Computed values

* cubic GdMgAg2 (Fm-3m): r2SCAN average volume per atom 22 Å³/atom
* hexagonal HfTaVB6 (P63/mmc): r2SCAN average volume per atom 9 Å³/atom
* hexagonal ScMn8Ge4 (P6/mmm): r2SCAN average volume per atom 14 Å³/atom
* orthorhombic Na2PtHgBi2 (Pmc21), no spin: r2SCAN average volume per atom 26 Å³/atom
* Bi6O7Se2 (C2): r2SCAN+D4 average volume per atom 19 Å³/atom
* orthorhombic ferric sulfide (Imm2): r2SCAN average volume per atom 21 Å³/atom
* cubic KPbNbTcO6 (F-43m): HSE06 average volume per atom 13 Å³/atom
* K3CuO2 (P42/mnm): PBE average volume per atom 22 Å³/atom